formula  symmetry  functional  average interband dielectric loss factor ε″ over the 800–2500 nm band
Ag3SnTe4  I-42m  r²SCAN+rVV10  6.4
YRhSi  P4/nmm  r2SCAN meta-GGA  30